Simulation summary

| Formula | Symmetry | Case | Theory | Remark | Result | measured |
|---|---|---|---|---|---|---|
| double perovskite Ca2CrSbO6 | - | - | PBEsol+DMFT at 600 K | - | relative DMFT spectral weight of the magnetic ions at the poorer gap edge (taken as 0 for no gap or a gap set by a wide band) 61 %; DMFT lasting moment m averaged over the Cr sites 2.9 μB | - |
| EuTl | No. 221 | - | DFT-r2SCAN | - | ρ 9.53 g/cm^3; E_compound − E_competing phases -97 meV per atom; cohesion energy 2.66 eV atom⁻¹; N(E_F) 0.83 per eV per atom | - |
| BiCdO2Cl | No. 63 | - | DFT-HSE06 | - | calculated VBM–CBM gap 3.0 eV | - |
| ZrRu2Te | No. 225 | - | the learned potential PET-MAD, at its own relaxed structure and not DFT's | - | V (MLIP-relaxed) 17.19 Å³/atom; MLIP formation energy of the MLIP-relaxed structure -0.216 eV atom⁻¹; energy above hull (E_hull) from relaxation with only a machine learning interatomic potential 373 meV per atom | - |
| NaRhSe2 | R-3m | - | DFT-r2SCAN | - | ρ 5.79 g/cm^3; E_compound − E_competing phases 20 meV per atom; cohesion energy 3.73 eV atom⁻¹ | - |
| Ra3Tm4O9 | No. 148 | - | DFT-HSE06 | 4f levels left out | calculated VBM–CBM gap 4.7 eV | - |
| CeAl3C3 | No. 194 | U: 5, valence: 3 | r²SCAN+U, with Ce³⁺ and U = 5 eV | - | r2SCAN+U energy of the highest occupied 4f state -1.5 eV; r2SCAN+U energy of the lowest unoccupied 4f state 3.9 eV | - |
| CsAgCl2 | P4/nmm | - | DFT-r2SCAN | - | heat of formation -1.5 eV atom⁻¹ | - |
| ZrRhBi | No. 216 | - | DFT-PBE | - | heat of formation -0.7 eV atom⁻¹ | - |
| UOs | I213 | - | DFT-r2SCAN | - | compression modulus 240 GPa | - |
| CsCu2Se3 | No. 63 | - | DFT-r2SCAN | the magnetic order is undecided | total magnetic moment per atom 0.1 μ_B/atom | - |
| cubic ScH3 | - | - | DFT-r2SCAN | - | V/N 7 Å³/atom | - |
| Pd2HgSb2 | P63/mmc | - | r²SCAN+rVV10 | - | shear modulus G 21 GPa; Young's modulus 58 GPa | - |
| TiO2 | No. 139 | - | DFT-HSE06 | - | calculated VBM–CBM gap 3.1 eV | TiO2 (phase not stated): band gap = 3.0 eV (bulk) |
| Ba2ZnPuO6 | No. 225 | - | DFT-HSE06 | - | calculated direct band gap 3.53 eV | - |
| ScZrTaB6 | No. 183 | - | DFT-r2SCAN | - | heat of formation -1.0 eV atom⁻¹ | - |
| CsCuTe | No. 63 | - | DFT-r2SCAN | - | total magnetic moment per atom 0.0 μ_B/atom | - |
| Tl2PdSnSe4 | No. 140 | - | r²SCAN+rVV10 | - | V/N 27 Å³/atom | - |
| A15 Zr3Au | No. 223 | - | DFT-PBE | - | shear modulus G 52.9 GPa; Young's modulus 138 GPa | - |
| MnGa2 | No. 123 | - | DFT-r2SCAN | - | shear modulus G 45 GPa; Young's modulus 114 GPa | - |
| HfSnO4 | P-4m2 | - | DFT-HSE06 | - | calculated direct band gap 3.76 eV; ρ 8.88 g/cm^3; E_compound − E_competing phases 126 meV per atom | - |
| TaBr4 | C2/m | - | DFT-r2SCAN | - | electronic contribution to the dielectric constant from r2SCAN 4.84 | - |
| AgBeP | No. 216 | - | r²SCAN+rVV10 | - | total magnetic moment per atom 0.0 μ_B/atom | - |
| LiLuO2 | No. 62 | - | the Bethe-Salpeter equation (on r²SCAN's bands) | - | BSE binding energy of the lowest singlet exciton 0.669 eV; offset above S_1 of the lowest singlet exciton that is not optically dark 37 meV; singlet–triplet energy gap ΔE_ST 53.4 meV | - |
| RhAl2 | No. 139 | - | DFT-r2SCAN | - | ρ 6.22 g/cm^3; cohesion energy 5.04 eV atom⁻¹; N(E_F) 0.263 per eV per atom | - |
| IrTeCl | P-3m1 | - | r²SCAN+D4 | - | heat of formation -0.5 eV atom⁻¹ | - |
| monoclinic NiP2 | - | - | r²SCANh | - | electronic band gap (r2SCANh hybrid meta-GGA) 1.12 eV | band gap = 0.5 eV (monoclinic, polycrystal, thermal gap, extrapolated to 0 K, resistivity versus temperature) |
| Cs6PtSeI2 | No. 99 | - | DFT-HSE06 | - | calculated direct band gap 2.50 eV | - |
| TaRu | No. 123 | - | DFT-r2SCAN | - | heat of formation -0.4 eV atom⁻¹ | - |
| Ca2Co3O8 | R-3m | - | DFT-r2SCAN | - | calculated direct band gap 0.51 eV | - |
| Mg2BeN2 | No. 14 | - | DFT-HSE06 | - | calculated direct band gap 4.09 eV | - |
| ordered NaCuSe0.75S0.25 | No. 187 | - | DD-r²SCANH with spin-orbit coupling | - | calculated VBM–CBM gap 1.3 eV | - |